DFT results

Compound & Space group & Theory & Phonon thermal conductivity in the direction of highest conductivity at room temperature from HSE06 Boltzmann transport calculations [W/m-K] \\
\hline
AgMg2AlTe4 & I-42m & HSE06 & 3.13 \\